According to DFT (r2SCAN), a neutral Si-on-C antisite defect in ordered Sn0.25Si0.75C [P-43m] (supercell of 64 atoms) has an average outward relaxation of the first-neighbor shell around the defect of 0.249 angstrom and a maximum host-atom displacement of 0.263 angstrom. At the DFT (PBEsol) level, a neutral C vacancy (site 8 of 10) in GaVC2 [Cm] (supercell of 40 atoms) shows an average outward relaxation of the first-neighbor shell around the defect of -0.004 angstrom and a maximum host-atom displacement of 0.175 angstrom. According to DFT (r2SCAN), a neutral Al vacancy in AgPdAl2 [Fm-3m] (supercell of 32 atoms) has an average outward relaxation of the first-neighbor shell around the defect of -0.033 angstrom and a maximum host-atom displacement of 0.148 angstrom. According to DFT (PBEsol), a neutral Ni-on-Mn antisite defect (site 2 of 2) in Mn3NiF8 [P2/m] (supercell of 24 atoms) has an average outward relaxation of the first-neighbor shell around the defect of -0.071 angstrom and a maximum host-atom displacement of 0.085 angstrom. According to r2SCAN+D3(BJ), a neutral Mo vacancy (site 1 of 3) in ordered W0.25Mo0.75S1.5Se0.5 [Cm] (supercell of 24 atoms) has an average outward relaxation of the first-neighbor shell around the defect of 0.026 angstrom and a maximum host-atom displacement of 0.462 angstrom. According to DFT (PBE), a neutral O vacancy (site 1 of 3) in Ta2O5 [Pbam] (supercell of 28 atoms) has an average outward relaxation of the first-neighbor shell around the defect of 0.001 angstrom and a maximum host-atom displacement of 0.241 angstrom. According to PBE+D3(BJ), a neutral Mo vacancy in TaMoS2Se2 [P3m1] (supercell of 24 atoms) has an average outward relaxation of the first-neighbor shell around the defect of 0.000 angstrom and a maximum host-atom displacement of 0.102 angstrom. According to DFT (r2SCAN), a neutral O vacancy (site 1 of 2) in ordered Ga1.5Al0.5O3 [R3] (supercell of 40 atoms) has an average outward relaxation of the first-neighbor shell around the defect of -0.093 angstrom and a maximum host-atom displacement of 0.333 angstrom. According to DFT (PBEsol), a neutral In-on-Sc antisite defect in YScInN3 [P3m1] (supercell of 24 atoms) has an average outward relaxation of the first-neighbor shell around the defect of 0.051 angstrom and a maximum host-atom displacement of 0.068 angstrom. According to DFT (PBEsol), a neutral N vacancy (site 1 of 8) in ordered In0.25Al0.75N [P3m1] (supercell of 48 atoms) has an average outward relaxation of the first-neighbor shell around the defect of -0.012 angstrom and a maximum host-atom displacement of 0.309 angstrom. At the DFT (PBE) level, a neutral Al vacancy (site 2 of 2) in ScInAl2O6 [R3] (supercell of 40 atoms) shows an average outward relaxation of the first-neighbor shell around the defect of 0.191 angstrom and a maximum host-atom displacement of 0.241 angstrom. According to DFT (PBEsol), a neutral Al vacancy in ordered In0.5Al0.5P0.5Sb0.5 [P3m1] (supercell of 36 atoms) has an average outward relaxation of the first-neighbor shell around the defect of -0.375 angstrom and a maximum host-atom displacement of 0.410 angstrom. At the DFT (r2SCAN) level, a neutral Ti vacancy in ordered Hf0.5Ti0.5O2 [Pmc21] (supercell of 24 atoms) shows an average outward relaxation of the first-neighbor shell around the defect of 0.368 angstrom and a maximum host-atom displacement of 1.123 angstrom. At the DFT (PBEsol) level, a neutral Mo-on-Hf antisite defect in Hf2NbMoN4 [P-6m2] (supercell of 32 atoms) shows an average outward relaxation of the first-neighbor shell around the defect of -0.024 angstrom and a maximum host-atom displacement of 0.065 angstrom. At the DFT (PBEsol) level, a neutral Sn vacancy in VSnO4 [Cmmm] (supercell of 24 atoms) shows an average outward relaxation of the first-neighbor shell around the defect of 0.141 angstrom and a maximum host-atom displacement of 0.420 angstrom. According to PBE+D3(BJ), a neutral Sn-on-Se antisite (next to 3 Sn) in SnGeSe4 [P-3m1] (24-atom cell) has an average outward relaxation of the first-neighbor shell around the defect of 0.017 angstrom and a maximum host-atom displacement of 0.318 angstrom. According to DFT (PBEsol), a neutral Nb vacancy (site 1 of 2) in TaNb3N4 [P-6m2] (32-atom cell) has an average outward relaxation of the first-neighbor shell around the defect of 0.082 angstrom and a maximum host-atom displacement of 0.146 angstrom. According to DFT (PBEsol), a neutral O vacancy (next to 1 Hf and 2 Zr) in ordered Hf0.5Zr0.5O2 [P21/c] (supercell of 36 atoms) has an average outward relaxation of the first-neighbor shell around the defect of 0.000 angstrom and a maximum host-atom displacement of 0.104 angstrom. At the DFT (LDA) level, a neutral N vacancy (site 8 of 8) in GaAl7N8 [Cm] (32-atom cell) shows an average outward relaxation of the first-neighbor shell around the defect of -0.040 angstrom and a maximum host-atom displacement of 0.082 angstrom. At the DFT (PBEsol) level, a neutral C vacancy in Ti3AlC [Pm-3m] (35-atom cell) shows an average outward relaxation of the first-neighbor shell around the defect of -0.055 angstrom and a maximum host-atom displacement of 0.056 angstrom. According to DFT (PBEsol), a neutral Ga vacancy (site 2 of 5) in Ga5AlN6 [Cm] (supercell of 36 atoms) has an average outward relaxation of the first-neighbor shell around the defect of 0.170 angstrom and a maximum host-atom displacement of 0.195 angstrom. According to PBE+D3(BJ), a neutral I-on-Ti antisite defect in α-TiNI (supercell of 24 atoms) has an average outward relaxation of the first-neighbor shell around the defect of -0.019 angstrom and a maximum host-atom displacement of 0.382 angstrom. According to DFT (r2SCAN), a neutral Al vacancy in zinc blende AlP (supercell of 54 atoms) has an average outward relaxation of the first-neighbor shell around the defect of 0.017 angstrom and a maximum host-atom displacement of 0.025 angstrom. At the DFT (PBEsol) level, a neutral Sc vacancy (site 2 of 3) in YSc3InN5 [Imm2] (supercell of 30 atoms) shows an average outward relaxation of the first-neighbor shell around the defect of 0.174 angstrom and a maximum host-atom displacement of 0.191 angstrom.